Co<sub>2</sub>Ir (I4/mmm, no. 139) by MACE-MPA-0 (machine-learned potential) (remark: not the ground state) → bulk modulus K 254 GPa
niobium mononitride (Fm-3m, no. 225) by BLYP (remark: doubtful) → average electron speed at the Fermi level 7.505 10⁵ m/s
La<sub>3</sub>FeAl<sub>2</sub>O<sub>9</sub> (P4/mmm, no. 123), [001] axis strained by +3%, remaining dimensions unchanged by CHGNet 0.3.0 (machine-learned potential) → strain energy 8.130 meV atom⁻¹, σ (uniaxial, tension positive) 7.316 GPa
GaAlO<sub>3</sub> (Cm, no. 8), -1.5% (001) biaxial strain by DFT-PBEsol → cell volume per atom 9.8 A^3/atom